First-principles data

| compound | symmetry | method | remark | magnetic moment [μB per atom] |
|---|---|---|---|---|
| MgCO3 | Pnma | DFT-r2SCAN | - | 0.00 |
| CsCo2S2 | I4/mmm | r2SCAN+rVV10 | the magnetic order is undecided | 0.00 |